PBEsol+U+SOC run on Y4SnSiS2 (I-4m2) finished: electronic DOS in a window of about ±0.2 eV centered on the Fermi energy = 0.252 states/eV per atom
GGA-PBEsol run on HfVCN (R3m, No. 160), -0.75% axial strain in the [11̄00] direction finished: electronic DOS in a window of about ±0.2 eV centered on the Fermi energy = 0.432 states/eV per atom, average vF = 4.135 10⁵ m/s, strain-induced change in total energy = 0.836 meV per atom, stress along the uniaxial loading direction (positive for tension) = -3.459 GPa